First-principles data

r²SCAN+SOC gives RhTaSi (Pnma) (r2SCAN structure, axes b < a < c) a specific Sharvin conductance, (111) plane of 0.142 ×10¹⁵ S/m².

PBEsol gives SnAuLi (P6_3/mmc) (r2SCAN structure) a specific Sharvin conductance, (0001) plane of 0.648 ×10¹⁵ S/m², a specific Sharvin conductance, (10-10) plane of 0.484 ×10¹⁵ S/m², a specific Sharvin conductance, (11-20) plane of 0.484 ×10¹⁵ S/m² and a specific Sharvin conductance, (10-11) plane of 0.579 ×10¹⁵ S/m².

r²SCAN gives Ni4Ca4Ge3 (Cmcm) (r2SCAN structure, axes a < b < c) a specific Sharvin conductance, (001) plane of 0.303 ×10¹⁵ S/m², a specific Sharvin conductance, (100) plane of 0.508 ×10¹⁵ S/m², a specific Sharvin conductance, (010) plane of 0.0863 ×10¹⁵ S/m², a specific Sharvin conductance, (110) plane of 0.475 ×10¹⁵ S/m², a specific Sharvin conductance, (101) plane of 0.510 ×10¹⁵ S/m² and a specific Sharvin conductance, (011) plane of 0.170 ×10¹⁵ S/m².

r²SCAN+SOC gives hexagonal BaTiS3 (P63/mmc) (r2SCAN structure) (remark: its Fermi surface is small, so slight doping could change this greatly; it has a gap, or nearly one, in some functional, so may be no metal) a specific Sharvin conductance, (0001) plane of 0.0160 ×10¹⁵ S/m², a specific Sharvin conductance, (10-10) plane of 0.0142 ×10¹⁵ S/m², a specific Sharvin conductance, (11-20) plane of 0.0144 ×10¹⁵ S/m² and a specific Sharvin conductance, (10-11) plane of 0.0146 ×10¹⁵ S/m².

HSE06 predicts that hcp Ca (r2SCAN structure) has a specific Sharvin conductance, (0001) plane of 0.540 ×10¹⁵ S/m², a specific Sharvin conductance, (10-10) plane of 0.499 ×10¹⁵ S/m², a specific Sharvin conductance, (11-20) plane of 0.502 ×10¹⁵ S/m² and a specific Sharvin conductance, (10-11) plane of 0.521 ×10¹⁵ S/m².

PBEsol gives Cu2MgY2 (P4/mbm) (r2SCAN structure) a specific Sharvin conductance, (001) plane of 0.531 ×10¹⁵ S/m², a specific Sharvin conductance, (100) plane of 0.605 ×10¹⁵ S/m², a specific Sharvin conductance, (110) plane of 0.592 ×10¹⁵ S/m², a specific Sharvin conductance, (101) plane of 0.589 ×10¹⁵ S/m² and a specific Sharvin conductance, (111) plane of 0.602 ×10¹⁵ S/m².

r²SCAN predicts that A15 IrV3 (Pm-3n) (r2SCAN structure) has a specific Sharvin conductance, (001) plane of 0.537 ×10¹⁵ S/m², a specific Sharvin conductance, (110) plane of 0.533 ×10¹⁵ S/m² and a specific Sharvin conductance, (111) plane of 0.550 ×10¹⁵ S/m².

PBEsol predicts that LiBaGe2 (Pnma) (r2SCAN structure, axes b < a < c) has a specific Sharvin conductance, (111) plane of 0.230 ×10¹⁵ S/m².